First-principles data

We ran LDA on Zr2CuSi4(001) (space group Cmcm, orthorhombic) (3.7 Å slab) and found that its density of states within about 0.2 eV of the Fermi level is 0.583 states/eV per atom.

When La2NiAl4Ge2(101) (space group I4/mmm, tetragonal) (12.4 Å slab) is calculated with HSE, the density of states within about 0.2 eV of the Fermi level is 0.268 states/eV per atom.

When Hf6Sn2Ge(10-10) (space group P-62m, hexagonal) (19.6 Å slab) is calculated with HSE, the density of states within about 0.2 eV of the Fermi level is 0.419 states/eV per atom.

We ran LDA on a (101) thin film of Zr2Ge (roughly 10 angstroms thick) and found that its density of states within about 0.2 eV of the Fermi level is 0.817 states/eV per atom.

We ran rVV10 on a two-dimensional structure of TaMoSe4 (space group Cm, monoclinic) (number of layers: 2) and found that its density of states within about 0.2 eV of the Fermi level is 0.262 states/eV per atom.

When the (001) surface of Cr2Rh3Pt4 (space group C2/m) (22.9 Å film) is calculated with r²SCAN (remark: not the ground state; doubtful), the density of states within about 0.2 eV of the Fermi level is 1.069 states/eV per atom, the spin polarisation near the Fermi level is 34.97 % and the largest spin moment on one atom is 3.216 μB.

We ran r²SCAN+rVV10 on NiCu4(110) (space group I4/m, tetragonal) (4.0 Å slab) (remark: doubtful) and found that its density of states within about 0.2 eV of the Fermi level is 0.551 states/eV per atom.

When VRuCoGa(110) (space group F-43m, cubic) (8.2 Å slab) is calculated with WC, the density of states within about 0.2 eV of the Fermi level is 0.727 states/eV per atom and the largest spin moment on one atom is 0.041 μB.